Simulation summary

crystal	symmetry	case	measured	theory	calculated band gap [eV]
MnNiSi	P6₃/mmc, No. 194	at 6 GPa	-	PBEsol	0.00
Ge₃Se₃SnTe	Amm2, No. 38	-1% biaxial strain in the (100) plane	-	LDA	0.00
Sr3Al2O6	I4/mmm	+2.4% biaxial strain in the (100) plane	unstrained Sr3Al2O6 (Pa-3): band gap = 6.3 eV	HSE06	3.46
F₄H₂Hg	C2/m, No. 12	-	-	SCAN0	5.62
MoSe₄Ta₂Te₂	P6̄m2, No. 187	-	-	LDA	0.00
GePb₄Si₇	P3m1, No. 156	at 8 GPa	-	WC	0.00
Au₄Ge₃La	P4/mmm, No. 123	-	-	r2SCAN	0.00
B₄InN₅	I4̄, No. 82	-	-	HSE06	5.68